Within DFT-PBEsol, CsCl-type LuCu is found to have a λ<sub>ep</sub>⟨(ħω)²⟩ of 45 meV² and an ω<sub>ln</sub> of 10.9 meV.
Within r²SCAN+rVV10, averaged at 300 K, RbLiSn<sub>2</sub>O<sub>3</sub> [R-3c, #167] is found to have an average hole effective mass of 0.44 mₑ.